Calculated properties

Fe2RhPd2Pt (Pmc21) by DFT-r2SCAN => mean Bader charge on iron atoms 0.84 e, mean Bader charge on rhodium atoms -0.25 e, mean Bader charge on palladium atoms -0.34 e, mean Bader charge on platinum atoms -0.75 e